Simulation summary

* Ta5Mo4 (1 1 0) (#139), 6.8 Å thick layer: EAM (force field) surface energy σ 2.15 J m⁻²
* In2AlTe3 (C2/m): HSE06+D3 volumetric mass density 5.134 g/cc, average nearest-neighbour interatomic distance 2.705 Å, unit cell dimension a 18.26 Å, lattice parameter b 4.234 Å, unit-cell edge length c 11.00 Å, lattice parameter β (conventional cell) 103.4 degrees
* TiMoSi (#62), neutral Mo-on-Ti antisite, 24-atom supercell: r2SCAN mean radial shift ⟨Δr⟩ of the defect's first neighbours (negative if inward) -0.007 Å, maximum host-atom displacement 0.022 Å
* HfNi6Si6 (P6/mmm), (10-11) surface, 11.1 Å film: r2SCAN average DOS within approximately ±0.2 eV of the Fermi level 0.543 states/eV per atom
* AuCu3 (#194): HSE06 average DOS within approximately ±0.4 eV of the Fermi level 0.254 states/eV per atom
* Cs2K2ZnSb2 (#166): HSE06 calculated largest spacing between adjacent energy levels near the Fermi level 1.572 eV, calculated energy gap between occupied and unoccupied states 1.572 eV
* cobalt monogermanide (1 0 0) (#62), 5.4 Å thick layer: r2SCAN degree of spin polarisation around EF -18.01 %, max. atomic spin moment ms 1.598 Bohr magnetons
* KCuH2 (1 1 0) (#12), 8.3 Å thick layer: PBEsol surface energy σ 0.46 J m⁻²
* Ge7S2Se2Te3 (#8), neutral Ge-on-Te antisite (site 2 of 3), 56-atom simulation cell, with respect to the elemental phases: PBEsol energy of formation 1.35 eV
* YZr2Ga (1 1 0) (#63), 12.5 Å thick layer: HSE12s (remark: doubtful: it includes the strain energy of another functional's geometry) surface energy σ 1.58 J m⁻²
* D019 MoCo3 (P63/mmc), W substituting for Mo, 1 in 6: PBEsol substitutional energy -0.11 eV
* chalcopyrite copper gallium sulfide, substitutional Be on the Cu site, 1 of 8 replaced: HSE06 (remark: doubtful: it includes the strain energy of another functional's geometry) substitutional energy 1.01 eV
* Mg2Pd4AuBi (11-20) (#166), 6.8 Å thick layer: PBEsol work function φ 4.52 eV
* HfNb2Mo8 (C2/m), Pb substituting for Nb, 16.7% Pb: r2SCAN unit cell dimension a 16.42 Å, lattice parameter b 3.203 Å, unit-cell edge length c 7.180 Å, mean distance between the dopant and its 14 nearest neighbours 2.997 Å, atomic volume change ΔΩ/Ω0 0.917 %
* RhPt3Pd3 (10-11) (#148), 11.4 Å thick layer: PBEsol surface energy σ 2.47 J m⁻²
* TiCoGe, film with its surfaces parallel to the (10-10) planes, thickness ≈ 10 Å, indices referred to the ordered cell, Pd substituted for the outermost Co: vdW-DF-C09 work function φ 4.77 eV